| crystal | space group | system | functional | remark | result |
|---|---|---|---|---|---|
| gas-phase reaction Al(N(CH3)2)2(CH3O) → Al(N(CH3)2)(CH3O) + N(CH3)2 | - | - | a collision-limit estimate on ωB97M(2)//PBE0-D3(BJ) with Lindemann falloff | not checked against measurements | log10 of the upper limit to the rate constant in s⁻¹ at 300 °C in 100 Pa of N2 -15.0 |
| structurally rearranged OH-functionalized amorphous InGaZnO4 that has adsorbed 3.4 HF molecules per square nanometer | - | lateral cell area of 1.16 nm² | r²SCAN+rVV10 | a rebuilt layer, which a real surface needn't reach; one patch of a glass that a learned potential made | shift of the vacuum level from the unmodified surface, relative to the potential deep in the slab 0.58 eV |
| Ta3N5 (amorphous) | - | reaction Ta-N + HF → Ta-F + H-N of one molecule with one Ta-N bond, before the molecule approaches the Ta of one TaN5 unit, at a typical 1.91 Å bond whose leaving N is shared by 3 Ta at 118° and 127° to it | r²SCAN+rVV10 | a learned potential made the glass | net atomic charge on the attacked Ta (Bader) 2.53 e; net Bader charge on the departing N -1.55 e |
| amorphous HfO2 with 6.7 OH/nm² | - | reaction O-H* + Ru(EtCp)2 → O-Ru(EtCp)* + EtCpH (Ru(EtCp)2 = bis(ethylcyclopentadienyl)ruthenium) at a full inhibitor layer of acetylacetone (enol) (bound by Hacac + OH* → C5H7O2* + H2O; 3.3 per nm²), less one molecule per cell,, 1.19 nm² surface unit cell, gas-phase pressure of 10 Pa | transition-state theory on r²SCAN+rVV10 | not checked against measurements; a higher saddle may lie on the way; from a constrained structure, not a true saddle; one patch of a glass that a learned potential made; with estimated vibrations | log10 of the rate constant of the reverse reaction in s⁻¹ at 250 °C 7.5; log10 of the reaction probability at 250 °C -28.2 |
| Cl-terminated Si(100)-(2×1) (one Cl per dimer atom) | - | surface Si atom (bonded to Cl and 2 Si, and to C of the adsorbate; 1.9 Å below the adsorbate-free surface's top heavy atom; one of 2 alike) beside reacted CF2 (inserted into a surface Si-Si bond), surface concentration Γ = 0.85 nm⁻² | r²SCAN+rVV10 | other products may be lower | Si-Cl bond distance 2.04 Å; length of the Si–Si bond 2.34 Å; surface–adsorbate Si–C bond length 1.92 Å |
| Si4O5N2 film on the Si(001) substrate | - | interstitial H (charge -1; 1.4 Å into the Si from the interface; nearest its centre are H at 0.0 Å, Si at 1.6 Å and O at 2.3 Å) in a stack | PBEsol on HSE06 geometries | atoms' shifts narrowly missed their lab check; one small model of the interface | initial-state Si 2p core-level shift (CLS) in binding energy due to the defect for a single atom at 2.7 Å from its centre (higher in value of 2 inequivalent sites there) -0.55 eV; change in initial-state Si 2p binding energy caused by the defect at one atom 2.8 Å from its centre -0.32 eV; change in initial-state Si 2p binding energy caused by the defect at one atom 2.9 Å from its centre -0.44 eV; change in initial-state Si 2p binding energy caused by the defect at one atom 3.0 Å from its centre -0.31 eV; change in initial-state O 1s binding energy caused by the defect at one atom 3.3 Å from its centre -0.96 eV; change in initial-state Si 2p binding energy caused by the defect at one atom 3.3 Å from its centre -0.29 eV |
| amorphous multicomponent oxide with In, Ga and Zn cations in a mole ratio of 2:1:2 | - | In atom (bonded to 5 O; to 6 O without the defect; 2.54 Å from the defect) at an O vacancy (charge 0; the missing O was bonded to 3 In; nearest metals In at 1.8 Å, In at 1.9 Å, In at 2.5 Å, In at 3.2 Å and Zn at 3.5 Å) | r2SCAN | such values missed their lab check, which had only other elements; a learned potential made the glass | ¹¹⁵In NQCC (C_Q) -316 MHz; asymmetry parameter of the nuclear quadrupole interaction 0.60 |
| 2-atom tungsten cluster supported on monolayer HfS2 in the 1T phase | - | unreacted with the surface | r²SCAN+rVV10 | this method missed its lab check; rests on an intact structure that is metastable against reacting with the surface | energy of the heaped or upright form less the flat-lying form 0.66 eV |
| polar orthorhombic (Pca21) Hf0.5Zr0.5O2 with Ti on 6.25% of the cation sites | - | Hf15Zr15Ti2O64 SQS (one configuration), (001) film strained biaxially by +2%, collective polarization reversal, anions crossing the cation planes, Pbcm-mediated | r2SCAN | not checked against measurements | polarisation switching barrier 176.7 meV per formula unit; energy difference between the reversed and initial states at fixed dopant positions 0.5 meV per formula unit; P_s along c (ΔP/2) 77.9 μC cm⁻² |
| rhombohedral lanthanum aluminium oxide | R-3c | Mg replacing Al (Mg_{Al}), energetically preferred configuration in each charge state | HSEsol | not checked against measurements | (+/0) thermodynamic transition level above the valence band edge 0.18 eV |
| MoSi2 | I4/mmm | Sc on Mo's site at the stacking fault on (110), with a shift of 1/4[1-11] | r2SCAN | not checked against measurements | E_seg at the site nearest the fault plane, negative for binding -0.514 eV |
| gaseous GeMe3(OMe) | - | name: methoxytrimethylgermane | ωB97M-V//ωB97X-D3(BJ) | - | O 2p contribution to the orbital from which the electron is removed in vertical ionisation 60 %; C 2p contribution to the orbital from which the electron is removed in vertical ionisation 24 %; H 1s contribution to the orbital from which the electron is removed in vertical ionisation 11 %; root-mean-square radius of the orbital emptied on vertical ionisation 1.8 Å |
| HBr adsorbed on bare Ti(0001) | - | coverage 0.84 per nm², intact | RPBE | the same calculation in r2SCAN+rVV10 missed its lab check; the slab's magnetism is unchecked; at best metastable, as a reacted form is lower in r2SCAN+rVV10 | adsorption energy E_ads (negative = exothermic) -0.03 eV |
| the reaction TaCp(CO)2* → Ta(CO)2* + (Cp)* on Si-terminated TaSi2(10-12) | - | - | optB88-vdW//rev-vdW-DF2 | this method puts whole depositions too far uphill; the surface itself rearranges | reaction energy with each species adsorbed separately 1.24 eV |
| hexagonal lanthanum sesquioxide | P-3m1 | interstitial Au atom (Au_{i}) | r²SCAN with HSE06 band edges | a lower state may be missing; spin-orbit coupling matters here, and is left out; less sure for a partly filled d or f shell; r2SCAN misplaces the host's 4f levels; the host's gap may be too narrow | (3+/+) thermodynamic transition level above the valence band edge 1.49 eV; (3+/+) thermodynamic transition level below the conduction band edge 3.80 eV; (+/−) thermodynamic transition level above the valence band edge 2.88 eV; (+/−) thermodynamic transition level below the conduction band edge 2.41 eV |
| the reaction AlH3I* → AlH3* + I* on Al-terminated Al3Ti(110) | - | - | rev-vdW-DF2 | - | r(Al···I) of the scissile bond in the transition structure 3.38 Å; imaginary frequency of the transition state (magnitude, rigid slab) 28 1/cm; net Bader charge on the adsorbate in the activated complex -1.80 e; change in forward activation energy on including zero-point energy -0.03 eV |
| gaseous IrMeF2 | - | name: difluoro(methyl)iridium | ωB97M-V//ωB97X-D3(BJ) | not checked against measurements | IE_v 9.92 eV; adiabatic ionisation energy 9.85 eV; vertical first electron affinity 1.88 eV; adiabatic electron affinity E_ea 2.24 eV; VDE of the anion 2.46 eV |
| pair of neutral P and Ca atoms in vacuum | - | lowest-lying state found, measured from the free-atom dissociation limit | scalar-relativistic ωB97M-V | not checked against measurements | potential energy of interaction with the atoms 1.6 Å apart 6.774 eV; potential energy of interaction with the atoms 1.8 Å apart 2.516 eV; potential energy of interaction with the atoms 2 Å apart 0.357 eV; potential energy of interaction with the atoms 2.2 Å apart -0.563 eV |
| reaction Mo(PhEt)2* → Mo(PhEt)* + PhEt* on Mo(110) precovered with 9.1 H per nm² | - | 1.75 nm² cell, PhEt: ethylbenzene | rev-vdW-DF2 | this method missed its lab check on clean surfaces' barriers; the path may rise further; any barrier to entering the layer is left out; only an estimate, as no saddle converged | E_TS − E(gas-phase reactant) -0.67 eV |
| clean (0001) facet of Co | - | reaction Ru(EtCp)2 → C14H17Ru* + H* (by C-H scission; Ru(EtCp)2 = bis(ethylcyclopentadienyl)ruthenium) at a full inhibitor layer of acetylacetone (enol) (bound by Hacac → C5H7O2* + ½ H2; 2.7 per nm²), less one molecule per cell,, lateral cell area: 1.47 nm² | rev-vdW-DF2//r²SCAN+rVV10 | not checked against measurements; an unconfirmed saddle; the inhibitors move aside, over an unknown barrier | ΔE_TS (vs. separated reactants) -0.09 eV; activation barrier relative to the adsorbed state 0.75 eV; shift of the transition-state energy by the inhibitor, inhibited less uninhibited surface, each at its best site 0.30 eV |
| CF on clean C54-TiSi2(001) | - | coverage 0.64 per nm², reacted: split into C (on Si and Ti) and F (on Ti), 1 C-F bond opened | optB88-vdW | not checked against measurements; the thin slab distorts; the surface is metastable, as it has a lower form; other products may be lower | reactive adsorption energy E_ads vs. gas-phase adsorbate (more negative = stronger binding) -7.55 eV |
| a single W adatom on Ru(0001) with Ta in a quarter of its top layer | - | - | r²SCAN+rVV10 | the added element's arrangement is assumed | distance to the closest Ru atom at the energetically most favorable site 2.33 Å; vertical distance above the outermost atom of the clean surface, at the minimum-energy site 1.64 Å; QTAIM (Bader) charge at the minimum-energy site 0.44 e; absolute value of the Hirshfeld-projected spin moment on the adatom, most stable site 0.00 Bohr magnetons |
| bare TiN(100) versus amorphous SiO2 with 4.1 OH per nm² | - | initial uptake of tricarbonyl(trimethylenemethane)ruthenium after the inhibitor butyltrihydroxysilane (100 Pa; a layer with a one-molecule gap in each cell wherever it stays), precursor at 10 Pa | transition-state theory on optB88-vdW//r²SCAN+rVV10 (no better than guessing on published processes) | r2SCAN+rVV10 missed its lab check on sticking probabilities; first steps on ideal surfaces, not a film's selectivity; one patch of a glass that a learned potential made; the limits are for a further step that takes 1 s or no time; the reference surface relaxed to a lower form; the slab has a lower form; this approach missed its lab check on selectivity; uptake on SiO2 may be too high; uptake on TiN(100) may be too low | lower bound on log₁₀(r_TiN(100)/r_SiO2) at 250 °C -33.3; lower bound on log₁₀(r_TiN(100)/r_SiO2) at 350 °C -28.1; log10 of the TiN(100)/SiO2 uptake rate ratio, upper limit, at 250 °C -28.6; log10 of the TiN(100)/SiO2 uptake rate ratio, upper limit, at 350 °C -22.1 |
| pair of neutral Ag and Ta atoms in vacuum | - | lowest-lying state found, measured from the free-atom dissociation limit | scalar-relativistic MP2 | not checked against measurements; lacks spin-orbit coupling, which matters here | potential energy of interaction with the atoms 1.1 Å apart 149.4 eV; potential energy of interaction with the atoms 1.2 Å apart 94.00 eV; potential energy of interaction with the atoms 1.3 Å apart 59.31 eV; potential energy of interaction with the atoms 1.4 Å apart 37.36 eV; potential energy of interaction with the atoms 1.5 Å apart 23.47 eV; potential energy of interaction with the atoms 1.6 Å apart 14.64 eV |
| CH3CH2CH2CH* → CH3CH2CH2C* + H* on Ni(111) | - | - | r²SCAN+rVV10//rev-vdW-DF2 | the same calculation in rev-vdW-DF2 missed its lab check | energy barrier for the surface reaction from the adsorbed initial state 0.24 eV |
| gas-phase reaction HfCpCl3 + cyclo[CH2SiH2CH2SiH2] → Hf(CH2SiH2CH2SiH2Cl)CpCl2 | - | second reactant: a molecular model of a carbosilane ring of two Si; surface modeled: a low-k organosilicate | r²SCAN-D4//ωB97X-D3(BJ) | not checked against measurements; another of the model's groups binds in the highest saddle, which may lie too low | singlet TS enthalpy relative to isolated reactants (T = 298 K) 122.2 kJ/mol |
| F atom adsorbed on the clean Ag(111) surface | - | at an adsorbate coverage of 0.87 per square nanometre | RPBE | - | min. d(F–Ag), adsorbate F to surface Ag 2.37 Å |
| alpha-Si3N4 | P31c | interstitial C, with the pure elements as reservoirs | HSE06 | a lower state may be missing; not checked against measurements | energy of defect formation with the Fermi level at the gap centre 6.40 eV; stable charge state q at midgap E_F 0.00 e; formation energy E_f of the defect with charge +2 for a Fermi level at the top of the valence band 2.65 eV; formation energy E_f of the defect with charge +1 for a Fermi level at the top of the valence band 4.31 eV; formation energy E_f of the defect with charge 0 for a Fermi level at the top of the valence band 6.40 eV; formation energy E_f of the defect with charge -1 for a Fermi level at the top of the valence band 9.51 eV |
| Mo(NtBu)2(NMe2)2 adsorbed on W(110), with half a layer of O in threefold hollows (2×1) | - | 0.59 intact molecules per nm² | vdW-DF2 | - | min. d(N–W), adsorbate N to surface W 2.42 Å |
| amorphous SiO2 with 4.1 OH groups/nm² | - | C atom (bonded to 3 H and Al; one of 2 alike) of intact adsorbed AlHMe2, surface concentration Γ = 0.69 nm⁻² | r²SCAN on r²SCAN+rVV10 geometries | one small patch, and a learned potential made the glass; the surface is metastable, as it has a lower form; at best metastable, as a reacted form is lower | C Bader charge (ground state) -0.72 e; net Bader charge of the core-ionized carbon atom, core-hole charge included -1.37 e; adsorbate's uptake of Bader electrons in response to core ionisation (overstates the charge transfer) 0.07; spread of initial-state C 1s binding-energy shifts over like sites (maximum minus minimum) 0.07 eV |
| SiCl(CH3)3 + HCl → SiCl2(CH3)2 + CH4 (gas-phase protonolysis) | - | - | PW6B95-D3(BJ)//ωB97X-D3(BJ) | the same calculation in ωB97M-V missed its lab check on activation energies | singlet TS enthalpy relative to isolated reactants (T = 298 K) 144.1 kJ/mol |
| a-In-Zn-O (cation ratio In:Zn = 1:3) | - | Zn atom (bonded to 4 O; 3.99 Å from the defect) (the higher in coupling of 2 such) at an O vacancy holding one H (charge -1; as H on metal; the missing O was bonded to 1 In and 3 Zn; nearest metals Zn at 1.5 Å, Zn at 1.7 Å, Zn at 1.8 Å, Zn at 2.6 Å and Zn at 2.9 Å) | r2SCAN | such values missed their lab check; a learned potential made the glass; metals trap two of the electrons, and in HSE06 such forms are almost never as stable as charge +1 | ⁶⁷Zn quadrupole coupling constant (C_Q) -18.6 MHz; asymmetry parameter of the nuclear quadrupole interaction 0.45 |